{"formula": "N2S4O2", "sg": "#2", "xc": "r2SCAN+rVV10", "effective mass m_n* for electrons 11° away from the a axis [m_0]": 1.5, "electron effective mass at 15° from the c axis [m_0]": 2.5, "electron effective mass at 6° from the normal to the ac plane [m_0]": 34}
{"formula": "YAuSnSe3 (yttrium gold tin selenide)", "sg": "#62", "xc": "r2SCAN+rVV10", "electron effective mass along a [m_0]": 0.27, "electron effective mass along b [m_0]": 0.40, "electron effective mass along [001] [m_0]": 1.7}
{"formula": "Sr3NiRu2O9", "sg": "P-3m1", "xc": "r2SCAN+U", "ab-plane effective electron mass [m_0]": 4.5}
{"formula": "C8H8Cl2N4Zn", "sg": "#68", "xc": "r2SCAN+rVV10", "electron effective mass along b [m_0]": 1.9, "electron effective mass along a [m_0]": 5.5, "electron effective mass along [001] [m_0]": 5.6}
{"formula": "LaY5N6 (lanthanum yttrium nitride)", "sg": "#12", "xc": "DFT-r2SCAN", "effective electron mass m*_e (∥ [101]) [m_0]": 0.22, "electron effective mass along b [m_0]": 0.23, "effective electron mass m*_e (∥ [10−1]) [m_0]": 0.27}
{"formula": "DyErCu2O2Se2", "sg": "P4mm", "xc": "DFT-r2SCAN", "ab-plane effective electron mass [m_0]": 0.23, "electron effective mass along [001] [m_0]": 0.39}
{"formula": "NaSrPS4", "sg": "#11", "xc": "r2SCAN+rVV10", "electron effective mass along b [m_0]": 0.57, "electron effective mass at 7° from [10−1] [m_0]": 0.68, "electron effective mass at 6° from [101] [m_0]": 2.3}
{"formula": "ZnSO4", "sg": "Pmn21", "xc": "DFT-r2SCAN", "electron effective mass along a [m_0]": 0.44, "electron effective mass along [001] [m_0]": 0.47, "electron effective mass along b [m_0]": 0.47}